First-principles data

| Crystal | Space group | Case | Theory | Remark | γ (relative to bulk and molecular H2) [J m⁻²] |
|---|---|---|---|---|---|
| R8 germanium (11-20) | R-3 | 11.1 Å film, hydrogen-capped | DFT (PBEsol) | - | 0.498 |
| SiGe (11-20) | R-3m | 9.9 Å film, hydrogen-capped | DFT (PBEsol) | doubtful: it includes the strain energy of another functional's geometry | 0.264 |